Computed values

Sn<sub>In</sub> in TiAl3-type Pd<sub>3</sub>In in I4/mmm (1-in-8 replacement) was studied in HSE06, where its ΔE<sub>sub</sub> equals -0.18 eV.

Within LDA, S substituting for O (site 3 of 3) in La2ZnTiO6 in P21/c (1 in 24) (remark: doubtful: it includes the strain energy of another functional's geometry) is found to have a ΔE<sub>sub</sub> of 4.01 eV.